Simulation summary

With HSE06, we obtain for a H–H defect pair (Hᵢ–Hᵢ) in polar orthorhombic hafnium(IV) oxide (Pca2₁) (charge +1, spin 1/2, about C1 symmetry, nucleus: Hf with 7 O at 2.13 to 2.21 Å and 1 H at 2.45 Å, 2.59 Å from the atom with the most spin) (remark: hardly checked against measurements for such a metal; this charge is never the stable one; the electron may be partly the host's own; the orbital term is left out, and may be large; the isotropic part lacks core polarization) a smallest-magnitude principal value of the ¹⁷⁷Hf hyperfine tensor of -10.8 MHz, a principal component of A(¹⁷⁷Hf) with the second-largest magnitude of -11.5 MHz and a largest-magnitude principal value of the ¹⁷⁷Hf hyperfine tensor of 20.2 MHz. With HSE06, we obtain for a Cu atom occupying a Hf lattice site (Cu_{Hf}) in ordered Hf₀.₅Zr₀.₅O₂ (Pc) (polar orthorhombic phase, Hf and Zr in alternate (001) planes, charge 0, spin 3/2, about C1 symmetry, nucleus: Hf with 7 O at 2.01 to 2.36 Å, 4.01 Å from the atom with the most spin) (remark: hardly checked against measurements for such a metal; a lower, rearranged state exists; the isotropic part lacks core polarization) a smallest-magnitude principal value of the ¹⁷⁷Hf hyperfine tensor of -3.95 MHz, a principal component of A(¹⁷⁷Hf) with the second-largest magnitude of -4.13 MHz and a largest-magnitude principal value of the ¹⁷⁷Hf hyperfine tensor of -4.30 MHz.